Within transition-state theory on rev-vdW-DF2//r²SCAN+rVV10, the reaction [C3H4F3S]* + HfCl4 → Cl* + [C3H4F3S]HfCl3 at a full inhibitor layer of CF3C2H4SH (bound by CF3C2H4SH + OH* → C3H4SF3* + H2O; 3.3 per nm²), less one molecule per cell, on non-crystalline HfO<sub>2</sub> with 6.7 surface OH groups per square nanometer (surface cell area 1.19 nm², p = 10 Pa) (remark: not checked against measurements; from a constrained structure, not a true saddle; in the adsorbed product the ligand only bridges to the surface; one patch of a glass that a learned potential made; the constraint may raise the top; the products lie above the transition state; with estimated vibrations) is found to have a log10 of the net rate per site in s⁻¹, ignoring competing reactions (150 °C) of -6.4, a log10 of the net rate per site in s⁻¹, ignoring competing reactions (250 °C) of -3.5 and a log10 of the net rate per site in s⁻¹, ignoring competing reactions (350 °C) of -2.9.